DFT results

crystal & symmetry & method & result \\
\hline
strontium nitride & Ia$\bar{3}$, no. 206 & r²SCAN shifted to the HSE06 gap & refractive index at long wavelengths 2.40; electronic permittivity 5.74; refractive index at 589 nm 2.84; onset of direct absorption at 1 per μm 2.01 eV; computed onset above band gap 0.81 eV; onset of direct absorption at 10 per μm 2.70 eV \\
Rb2TlNiF6 & R-3 & r²SCAN+U shifted to the HSE06 gap & refractive index at long wavelengths 1.68; electronic permittivity 2.81; refractive index at 589 nm 1.88; birefringence at long wavelengths 0.047; birefringence at 589 nm 0.217; onset of direct absorption at 1 per μm 2.31 eV \\